## trigonal TiSc in P-3m1, 2:2 superlattice
r²SCAN results
remark: doubtful
volume per atom: 20.7 A^3/atom

## cubic AlNiRuTi in F-43m
r²SCAN results
electronic density of states near the Fermi level (within about 0.2 eV): 0.720 states/eV per atom
average band velocity magnitude at E_F: 3.359 10⁵ m/s

## rhombohedral Zn3Cd2S4Te in R3m
r²SCAN results
min. optical phonon freq. at Γ (imag. as negative): 19.70 cm-1
mean κ_lat (T = 300 K): 2.213 W/(m·K)
basal-plane (⊥ c) lattice thermal conductivity at T = 300 K: 2.836 W/(m·K)
isotropic average of the lattice thermal conductivity tensor at 300 K in the absence of isotopic disorder: 2.260 W/(m·K)

## tetragonal Zn2MgBeS4 in P-42m, biaxial ε_∥ = -1%, (100) plane
HSE06 results
calculated min. direct gap: 4.135 eV

## LaSeO3F in P-1, -3% uniaxial strain along [001]
HSE06 results
calculated bandgap energy: 6.02 eV

## tetragonal ZrSc4C4 in I4/m
LDA results
remark: doubtful: it includes the strain energy of another functional's geometry
ΔH_f: -0.45 eV atom⁻¹

## tetragonal Ti2Ba3Se6 in I4/mmm
r²SCAN results
remark: doubtful; without LO-TO splitting
highest optical phonon frequency at Γ: 284 cm-1

## orthorhombic ordered AlP0.5Sb0.5 in Pmc21
PET-OMat-S (machine-learned potential) results
ΔH_f: -0.34 eV atom⁻¹

## Ag3Ga in Pm-3m, +1.6% biaxial strain in the (111) plane
PBEsol results
remark: without LO-TO splitting
highest optical phonon frequency at Γ: 169 cm-1

## tetragonal In2LaO4I in P4/mmm
r2SCAN+D3(BJ)-ATM results
harmonic average of the effective mass of holes over crystal directions: 0.760 m₀

## Ni2AlSi2 in P-3m1
HISS results
calculated bandgap energy: 0.00 eV

## wurtzite cadmium monoxide
r²SCAN results
crystallographic density D_x: 6.562 g/cc
average nearest-neighbour interatomic distance: 2.190 Å
a: 3.652 Å
length of lattice vector c: 5.627 Å
average distance from the Cd site to its 4 nearest neighbors: 2.198 Å
measured: CdO (rock salt, Fm-3m): density 8.2386 g/cm³ (300 K, X-ray density)

## monoclinic HgTi2I4 in C2/m
rVV10 results
remark: doubtful: it includes the strain energy of another functional's geometry
ΔH_f: -0.80 eV atom⁻¹

## Mo3Cr in Immm, +2% biaxial strain in the (001) plane
SevenNet-0 (machine-learned potential) results
remark: doubtful: it relaxed to a cell whose proportions differ from the given one's by over 8%
min. optical phonon freq. at Γ (imag. as negative): 114.9 cm-1

## YNbO4 in P2/c, -1.2% uniaxial strain along [100]
HSE06 results
maximum distance from O to its first-shell neighbors: 1.953 Å
average strain perpendicular to the loading direction: 0.378 %

## HfZrAsP in P-6m2
MACE-MPA-0 (machine-learned potential) results
min. optical phonon freq. at Γ (imag. as negative): 76.01 cm-1

## hexagonal SrRa2Br6 in P-62m
PBEsol results
ΔH_f: -2.33 eV atom⁻¹

## monoclinic InAgSeS in Pm
PBEsol results
ΔH_f: -0.34 eV atom⁻¹

## cubic CoTiCrSi in F-43m
WC results
electronic density of states near the Fermi level (within about 0.2 eV): 1.069 states/eV per atom
average band velocity magnitude at E_F: 1.376 10⁵ m/s
spin polarization P close to the Fermi level: -89.47 %
maximum atom-resolved spin moment: 0.718 μ_B

## Ba2LaTaO6 in R-3, +2.4% uniaxial strain along [1-100]
r2SCAN-L results
remark: doubtful: the cells may differ in a second way, such as a distortion that only some of them made, so their differences needn't come from the stated change
longitudinal stress in uniaxial tension (+) or compression (−): 2.927 GPa

## W2NbMo in P-1
r²SCAN results
crystallographic density D_x: 14.21 g/cc
average nearest-neighbour interatomic distance: 2.746 Å
a: 5.289 Å
lattice constant b: 5.296 Å
length of lattice vector c: 5.538 Å
average bond length from Mo to its 8 closest atoms: 2.760 Å

## orthorhombic Ti2VHfN4 in Cmmm
TM results
volume per atom: 9.8 A^3/atom

## Mg2CdZnO4 in I-42m, +2.4% biaxial strain in the (001) plane
r2SCAN+D3(BJ) results
min. optical phonon freq. at Γ (imag. as negative): 127.1 cm-1
orientationally averaged electronic relative permittivity ε_r,∞: 3.705
static refractive index n(0) averaged over directions: 1.925

## monoclinic Al4AgMg in C2/m, biaxial ε_∥ = +2.4%, (001) plane
PET-OMat-S (machine-learned potential) results
min. optical phonon freq. at Γ (imag. as negative): 73.48 cm-1